Computed values

SiO$_2$(101) (α-cristobalite, 4.9 Cl/nm²), etch step (*O)3SiCl + HF(g) → (*O)2SiClF + *OH (HF breaking the Si-O back bond), 1.63 nm² cell; r2SCAN+rVV10 (remark: charges from the smooth valence density); AIM atomic charge of the reacting Si at the TS geometry 3.19 e; AIM atomic charge of the reacting O at the TS geometry -1.55 e; AIM atomic charge of the reacting F at the TS geometry -0.80 e; AIM atomic charge of the reacting H at the TS geometry 0.69 e